Computed values

According to r2SCAN+U, KBaWMoO6 (F-43m, No. 216) has a net magnetic moment of 0.00 μB/atom.

At the PBEsol level, SrLu2O4 (Pnma, No. 62) shows a volume of 13.7 Å³/atom.

At the r2SCAN level, Co3Ni2Be4P (R-3m, No. 166) shows a net magnetic moment of 0.00 μB/atom.

According to r2SCAN, La2Rh3Ga (R-3m, No. 166) has a net magnetic moment of 0.00 μB/atom.

At the HSE06 level, SrF2 (P4_2/mnm, No. 136) shows a net magnetic moment of 0.00 μB/atom.

According to HSE06, NaBeH3 (P2_1, No. 4) has a calculated band gap of 6.06 eV.

According to r2SCAN+U, Ni2F5 (Cmmm, No. 65) has a volume of 12.8 Å³/atom.

According to r2SCAN+rVV10, RbScZrO4 (P21/m) has a formation energy of -3.36 eV/atom.

According to r2SCAN+U, Ca14Fe4O19 (C2/m, No. 12) has a volume of 13.4 Å³/atom.

According to r2SCAN+D4, BiPtTe5Br3 (Cc, No. 9) has a formation energy of -0.35 eV/atom.

At the r2SCAN+U level, Pb8BeMn8O11(BO3)7 (P1, No. 1) shows an energy above competing phases of 13 meV/atom.

At the r2SCAN level, β-HfNBr (R-3m, No. 166) shows a density of 7.92 g/cm³, an energy above competing phases of -150 meV/atom and a cohesive energy of 6.07 eV/atom.